| Crystal | Symmetry | Case | Theory | Remark | Hole conductivity effective mass (directional harmonic mean) [m_e] |
|---|---|---|---|---|---|
| orthorhombic Ge2O8SnZr | Cmmm | (1,1) superlattice | r2SCAN meta-GGA | - | 1.567 |
| cubic RbBaP (rubidium barium phosphide) | F-43m | - | TASK | doubtful | 1.422 |